Simulation summary

With GGA-PBEsol, we obtain for YAg4Al (F-43m) (on the lattice of YAg4In) (remark: doubtful: the average over energy may be far from the value at the Fermi level itself, and can even change the other way) a mean density of states in a window of roughly ±0.2 eV centred on EF of 0.179 states/eV per atom.
Calculations on MnAu2Ga (Fm-3m) with r2SCAN meta-GGA yield a mean density of states in a window of roughly ±0.2 eV centred on EF of 0.365 states/eV per atom, a mean carrier speed at the Fermi energy of 9.371 10⁵ m/s, a spin polarization P close to the Fermi level of -22.61 % and a maximum site-projected spin moment of 4.232 μ_B.